Simulation summary

DFT (PBE) gives In3Sb2P in I-4m2 (remark: doubtful: the cell and its end members may not have kept one structure) an energy of mixing from InSb and InP in the F-43m structure of 43.67 meV/atom.